substitutional W on an Ga site near the amorphous Al₂O₃/amorphous InGaZnO₄ interface, 2.6 Å into the amorphous InGaZnO4 from interface 2
functional: TASK
remark: one site in one model; shallow levels aren't counted; includes a wider rearrangement of the stack
most stable charge state over the full E_F range of the a-InGaZnO₄ bandgap: 3 e